Calculations on chromium at the aluminum position (Cr$_{\mathrm{Al}}$) in Al$_{7}$BN$_{8}$ (Cm) (an ordered alloy, on the 4b site with 4 N neighbours at a mean 1.90 Å) with HSE06 yield a distance from the Cr atom to its nearest neighbour, N (charge 0) of 1.91 Å, a displacement of the Cr atom from the lattice site (charge 0) of 0.12 Å, a distance from the Cr atom to its nearest neighbour, N (charge -1) of 2.03 Å, a displacement of the Cr atom from the lattice site (charge -1) of 0.17 Å, a distance from the Cr atom to its nearest neighbour, N (charge -2) of 2.06 Å and a displacement of the Cr atom from the lattice site (charge -2) of 0.31 Å.